Task: estimate the r2SCAN with spin–orbit coupling result for CoMn2Si in I4/mmm.
Answer: magnetic polarization J (spin only) 0.76 T

Q: What does r2SCAN give for Ru6CaAs4 in P-6m2?
A: The electric field gradient Vzz at Ca is -0.89 ×10²¹ V/m², the EFG asymmetry (Ca) is 0.00, the Ca quadrupolar coupling magnitude is 0.874 MHz and the highest NQR transition frequency for Ca is 0.187 MHz.

Task: estimate the HSE06 result for Cu2SiO3 in Imm2.
Answer: computed Eg (direct) 2.58 eV and computed band-gap energy (incl. SOC) 2.39 eV

Q: What does r2SCAN+rVV10 give for Ag2CdSnSe2S2 in C2?
A: The mh* (9° from c) is 0.77 m_0, the effective mass of holes in the b direction is 0.84 m_0 and the hole effective mass at 9° from the normal to the bc plane is 0.87 m_0.